{"formula": "Nb2OsB2(110)", "sg": "No. 128", "xc": "DFT (r2SCAN)", "surface energy per unit area [J/m2]": 3.14}
{"formula": "Sr2PdAu(001)", "sg": "No. 11", "xc": "DFT (r2SCAN)", "surface energy per unit area [J/m2]": 0.45}
{"formula": "Th3Rh", "sg": "Pnma", "case": "(010) surface", "xc": "DFT (r2SCAN)", "surface energy per unit area [J/m2]": 1.25}
{"formula": "HgSnF6(01-12)", "sg": "No. 148", "xc": "rev-vdW-DF2", "surface energy per unit area [J/m2]": 0.31}
{"formula": "calcium nickel nitride (CaNiN)", "sg": "No. 131", "case": "(102) slab, no spin", "xc": "DFT (r2SCAN)", "surface energy per unit area [J/m2]": 1.54}
{"formula": "FeSbS", "sg": "P21/c", "case": "(100) surface, no spin", "xc": "r2SCAN+rVV10", "surface energy per unit area [J/m2]": 1.32}
{"formula": "LaNi4In", "sg": "F-43m", "case": "(110) surface, no spin", "xc": "DFT (r2SCAN)", "surface energy per unit area [J/m2]": 1.19}
{"formula": "CaAl4(103)", "sg": "No. 139", "xc": "DFT (PBE)", "surface energy per unit area [J/m2]": 0.74}
{"formula": "Heusler Ru2TiSi(331)", "xc": "DFT (r2SCAN)", "surface energy per unit area [J/m2]": 3.00}
{"formula": "orthorhombic dicalcium silicide(102)", "sg": "No. 62", "xc": "r2SCAN+rVV10", "surface energy per unit area [J/m2]": 0.94}
{"formula": "CsCu4Sb2(0001)", "sg": "No. 194", "xc": "r2SCAN+rVV10", "surface energy per unit area [J/m2]": 0.44}
{"formula": "LiPd2Pb(331)", "sg": "No. 225", "xc": "DFT (PBE)", "surface energy per unit area [J/m2]": 0.72}
{"formula": "LiSe(100)", "sg": "No. 225", "xc": "DFT (PBE)", "surface energy per unit area [J/m2]": 0.23}
{"formula": "LaRh(311)", "sg": "No. 225", "xc": "DFT (PBE)", "remark": "perhaps lowered by a distortion", "surface energy per unit area [J/m2]": 0.68}
{"formula": "CaCuN(102)", "sg": "No. 131", "xc": "r2SCAN+rVV10", "surface energy per unit area [J/m2]": 1.56}
{"formula": "AgAlGeSe4(101)", "sg": "No. 82", "xc": "r2SCAN+rVV10", "remark": "may be polar", "surface energy per unit area [J/m2]": 0.65}